First-principles data

## cubic Hf₃Sn [Pm3̄n]
PBEsol results
volume: 21.0 Å³/atom